MgTiIrRh (F4̄3m, no. 216) by HSE06 -> volume per atom 14.4 Å3/atom